{"formula": "gaseous NbCl4(NEtMe)⁺", "case": "doublet, cation of: tetrachloro(ethylmethylamido)niobium", "xc": "ωB97X-D3(BJ)", "remark": "the ion is at best metastable", "shortest Nb-Cl distance (center to ligand) [Å]": 2.207, "longest Nb-Cl distance (center to ligand) [Å]": 2.282, "Nb-N distance [Å]": 2.132, "smallest Cl-Nb-Cl angle [degrees]": 97, "largest Cl-Nb-Cl angle [degrees]": 154, "smallest Cl-Nb-N angle [degrees]": 77}